Crystal  Symmetry  Theory  Result
MnS (manganese(II) sulfide)  P63/mmc  r²SCAN+rVV10, averaged at 300 K  mean hole effective mass mh* 0.57 m_0
hexagonal germania  -  r²SCAN, averaged at 300 K  mean hole effective mass mh* 8.09 m_0
BiRa2SbO6  Fm-3m  a calculation of effective masses (r²SCAN on HSE06's structure, without spin-orbit coupling)  mean hole effective mass mh* 0.70 m_0; electron density-of-states effective mass 0.84 m_0; electron effective mass in the lightest direction 0.34 m_0; heaviest principal electron mass 0.34 m_0; energy separation to the next conduction band at the CBM 3.07 eV; DOS effective mass md* for holes 2.77 m_0
HfNCl  R-3m  a calculation of effective masses (r²SCAN on HSE06+D3's structure, without spin-orbit coupling)  mean hole effective mass mh* 1.06 m_0; electron density-of-states effective mass 3.17 m_0; electron effective mass in the lightest direction 0.59 m_0; energy separation to the next conduction band at the CBM 1.27 eV; DOS effective mass md* for holes 1.04 m_0; mh* along the lightest direction 0.77 m_0
α-lithium gallium oxide  -  a calculation of effective masses (r²SCAN on HSE06's structure, without spin-orbit coupling)  mean hole effective mass mh* 1.56 m_0; electron density-of-states effective mass 0.43 m_0; electron effective mass in the lightest direction 0.38 m_0; heaviest principal electron mass 0.58 m_0; energy separation to the next conduction band at the CBM 2.99 eV; DOS effective mass md* for holes 11.04 m_0
β-potassium bismuth sulfide  -  r²SCAN, averaged at 300 K  mean hole effective mass mh* 1.781 m_0
Cd3LaTlSe5  P3m1  r²SCAN+rVV10, averaged at 300 K  mean hole effective mass mh* 0.87 m_0
3R-Lu2CCl2  -  r²SCAN+rVV10, averaged at 300 K  mean hole effective mass mh* 2.38 m_0
HfCu2Br6  R-3  r²SCAN+rVV10, averaged at 300 K  mean hole effective mass mh* 2.72 m_0
ZrBa2PoO6  R-3  r²SCAN, averaged at 300 K  mean hole effective mass mh* 0.49 m_0
KCaI3 (potassium calcium iodide)  Pnma  r²SCAN+rVV10, averaged at 300 K  mean hole effective mass mh* 1.58 m_0
Ga2PbO4  Ama2  r²SCAN, averaged at 300 K  mean hole effective mass mh* 2.61 m_0